## Cu₂NiMn₃O₈ (R3̄m)
r2SCAN+U results
NN Mn–O separation: 1.93 Å
NN Cu–O separation: 1.97 Å
NN Ni–O separation: 2.05 Å

## Cu₃PSe₄ (copper selenophosphate) (I4̄2m)
r²SCAN results
NN P–Se separation: 2.29 Å
NN Cu–Se separation: 2.38 Å

## Ba₂YScO₅ (Cmc2₁)
r²SCAN results
NN Sc–O separation: 1.96 Å
NN Y–O separation: 2.27 Å
NN Ba–O separation: 2.57 Å

## Mg₂ZnBN₃ (P6₃/mmc)
r²SCAN results
NN B–N separation: 1.34 Å
NN Zn–N separation: 1.99 Å
NN Mg–N separation: 2.10 Å

## Ag₂S (silver sulfide) (P2₁2₁2)
r2SCAN+rVV10 results
NN Ag–S separation: 2.46 Å

## o-lithium manganese(III) oxide
r2SCAN+U results
NN Mn–O separation: 1.90 Å
NN Li–O separation: 2.04 Å

## MgNi₂O₃ (Immm)
r2SCAN+U results
NN Mg–O separation: 2.09 Å
NN Ni–O separation: 2.09 Å

## NaBa4Sb3O12 (Im-3m)
r²SCAN results
NN Sb–O separation: 1.89 Å
NN Na–O separation: 2.26 Å
NN Ba–O separation: 2.93 Å

## Li₂P₂S₆ (C2/m)
r²SCAN results
NN P–S separation: 1.98 Å
NN Li–S separation: 2.56 Å

## LiCo₂O₄ (C2/c)
r2SCAN+U results
NN Co–O separation: 1.86 Å
NN Li–O separation: 1.90 Å

## SrCaZnSbAs (Cmc2₁)
r2SCAN+rVV10 results
NN Zn–As separation: 2.63 Å
NN Zn–Sb separation: 2.68 Å
NN Ca–As separation: 2.97 Å
NN Sr–As separation: 3.23 Å

## CsYZnTe₃ (Cmcm)
r2SCAN+rVV10 results
NN Zn–Te separation: 2.63 Å
NN Y–Te separation: 3.07 Å
NN Cs–Te separation: 3.81 Å

## ErBiSe3 (P21/m)
r2SCAN+rVV10 results
NN Er–Se separation: 2.77 Å
NN Bi–Se separation: 2.81 Å

## monoclinic yttrium oxyhydroxide
r²SCAN results
NN O–H separation: 0.96 Å
NN Y–O separation: 2.27 Å

## ZnGeAs₂ (zinc germanium arsenide) (P4̄m2)
r²SCAN results
NN Zn–As separation: 2.42 Å
NN Ge–As separation: 2.47 Å

## ZrCl (zirconium monochloride) (R3̄m)
r2SCAN+rVV10 results
NN Zr–Cl separation: 2.63 Å

## GeP3 (R-3m)
r2SCAN+rVV10 results
nearest-neighbour P–P distance: 2.22 Å
NN Ge–P separation: 2.46 Å

## CsAuSe₃ (C2/c)
r2SCAN+rVV10 results
nearest-neighbour Se–Se distance: 2.40 Å
NN Au–Se separation: 2.42 Å
NN Cs–Se separation: 3.54 Å

## Ba₃Al₂S₆ (C2/c)
r2SCAN+rVV10 results
NN Al–S separation: 2.21 Å
NN Ba–S separation: 3.11 Å

## Ba₂Mg(BO₃)₂ (R3̄m)
r²SCAN results
NN B–O separation: 1.39 Å
NN Mg–O separation: 2.12 Å
NN Ba–O separation: 2.74 Å

## Y₂Si₄CN₆ (P2₁/c)
r²SCAN results
NN Si–N separation: 1.72 Å
NN Si–C separation: 1.87 Å
NN Y–N separation: 2.33 Å

## Na₂BeB₂O₅ (C2/c)
r²SCAN results
NN B–O separation: 1.35 Å
NN Be–O separation: 1.63 Å
NN Na–O separation: 2.31 Å

## InTi₄N₃ (P6₃/mmc)
r²SCAN results
NN Ti–N separation: 2.07 Å
NN In–Ti separation: 2.97 Å

## α-BBO
r²SCAN results
NN B–O separation: 1.32 Å
NN Ba–O separation: 2.68 Å